C5H6O7U [P21, #4] / r²SCAN+rVV10 / mean Bader charge (U) 3.11 e / mean Bader charge (H) 0.16 e / mean Bader charge (C) 0.78 e / mean Bader charge (O) -1.15 e
PaCs2SeI5 [I4mm, #107] / r²SCAN+rVV10 / gap slope with pressure -28.3 meV/GPa / calculated gap slope with log volume 0.38 eV / calculated least direct gap slope with log volume 0.38 eV / hydrostatic bulk modulus 13.6 GPa